DFT results

Within LAK on r2SCAN geometries, rutile GeO2 (P42/mnm) with W on 4.17% of the Ge sites (1.5×10²¹ cm⁻³) (periodic array of neutral dopants, at the undoped r2SCAN lattice, site symmetry mmm, no spin-orbit coupling) (remark: not checked against measurements; another form is close in energy, and other methods may prefer it) is found to have a tungsten character of the conduction band edge of 0.7 % and a CBM exchange splitting ΔE_ex (minority − majority) of 0.022 eV.